Within HSE06, RbVCl₃ (space group P6₃/mmc) (remark: not the ground state; doubtful: the run may have ended in a false, metastable or unconverged electronic or spin state) is found to have a magnetization M of 0.50 μ_B/atom.